DFT results

When the reaction SiH2(NEt2)2 → SiH2(NEt2)* + NEt2* (SiH2(NEt2)2 = bis(diethylamino)silane) on bare W(110) (1.13 nm² cell, gas at 10 Pa) is calculated with transition-state theory on rev-vdW-DF2//r²SCAN+rVV10 (remark: this method missed its lab check on sticking probabilities; crowded by its periodic images; the product can fall back, so it assumes a further step that takes 1 s; with estimated vibrations), the common logarithm of the net per-site reaction rate in s⁻¹ at 150 °C, competition from other reactions ignored is -2.5, the common logarithm of the net per-site reaction rate in s⁻¹ at 250 °C, competition from other reactions ignored is -2.0, the common logarithm of the net per-site reaction rate in s⁻¹ at 350 °C, competition from other reactions ignored is -1.7 and the common logarithm of the net per-site reaction rate in s⁻¹ at 450 °C, competition from other reactions ignored is -1.4.

When the reaction O-H* + MoCl5 → O-MoCl4* + HCl at a full inhibitor layer of (dimethylamino)trimethylsilane (bound by SiMe3(NMe2) + H* → SiC3H9* + C2H7N; 2.8 per nm²) on amorphous SiO<sub>2</sub> surface bearing 4.1 OH groups per nm² (A = 1.45 nm², P = 10 Pa) is calculated with transition-state theory on HSE06-D3(BJ)//r²SCAN+rVV10 (remark: not checked against measurements; an unconfirmed saddle; one patch of a glass that a learned potential made; the separated products may be too high; the slab has a lower form; with estimated vibrations), the common logarithm of the net per-site reaction rate in s⁻¹ at 250 °C, competition from other reactions ignored is -17.6, the common logarithm of the net per-site reaction rate in s⁻¹ at 400 °C, competition from other reactions ignored is -13.8 and the common logarithm of the net per-site reaction rate in s⁻¹ at 550 °C, competition from other reactions ignored is -11.4.

We ran transition-state theory on optB88-vdW//r²SCAN+rVV10 on the reaction [C4H7O2]* + Ru(EtCp)2 → EtCp* + [C4H7O2]Ru(EtCp)* (Ru(EtCp)2 = bis(ethylcyclopentadienyl)ruthenium) at a full inhibitor layer of butanoic acid (bound by nPrCOOH → C4H7O2* + ½ H2; 6.3 per nm²) on bare (0001) face of ruthenium (A = 1.57 nm², P = 10 Pa) (remark: not checked against measurements; a structure isn't fully relaxed; a surface atom is drawn up, over an unknown barrier; from a constrained structure, not a true saddle; its electronic state is in doubt; the final products' energy is unknown; with estimated vibrations) and found that its common logarithm of the net per-site reaction rate in s⁻¹ at 150 °C, competition from other reactions ignored is -123.8, its common logarithm of the net per-site reaction rate in s⁻¹ at 250 °C, competition from other reactions ignored is -100.5 and its common logarithm of the net per-site reaction rate in s⁻¹ at 350 °C, competition from other reactions ignored is -84.5.

When the reaction Mo(C6H6)* + H2 → MoH(C6H6)* + H* (with that H on an atom that held the fragment, with further changes of bonds) on amorphous Si3N4 with 4.3 NH2 and 4.3 NH per nm², carrying the product of Mo(C6H6)2 → Mo(C6H6)* + C6H6 (A = 1.16 nm², P = 10 Pa) is calculated with transition-state theory on r²SCAN+rVV10 (remark: not checked against measurements; a lower path may exist; includes a rearrangement of the surface; its edge-sharing tetrahedra may be unusually reactive; one patch of a glass that a learned potential made; other bonds change too; the adsorbed molecule has a nearly broken bond; the precursor's own reaction is doubtful; the product can fall back, so it assumes a further step that takes 1 s; the slab has a lower form), the common logarithm of the net per-site reaction rate in s⁻¹ at 150 °C, competition from other reactions ignored is -13.2, the common logarithm of the net per-site reaction rate in s⁻¹ at 250 °C, competition from other reactions ignored is -11.5, the common logarithm of the net per-site reaction rate in s⁻¹ at 350 °C, competition from other reactions ignored is -11.3 and the common logarithm of the net per-site reaction rate in s⁻¹ at 450 °C, competition from other reactions ignored is -11.3.

When the reaction C6H13S* + H* → HexSH at a full inhibitor layer of hexanethiol (bound by HexSH + OH* → C6H13S* + H2O; 4.5 per nm²) on amorphous Al<sub>2</sub>O<sub>3</sub> surface bearing 7.2 OH groups per nm² (1.11 nm² surface unit cell) is calculated with transition-state theory on rev-vdW-DF2//r²SCAN+rVV10 (remark: r2SCAN+rVV10 missed its lab check on layers' densities and losses; one patch of a glass that a learned potential made; the slab has a lower form), the common logarithm of the net per-site reaction rate in s⁻¹ at 150 °C, competition from other reactions ignored is -0.1, the common logarithm of the net per-site reaction rate in s⁻¹ at 250 °C, competition from other reactions ignored is 3.6, the common logarithm of the net per-site reaction rate in s⁻¹ at 350 °C, competition from other reactions ignored is 5.5 and the common logarithm of the net per-site reaction rate in s⁻¹ at 450 °C, competition from other reactions ignored is 6.6.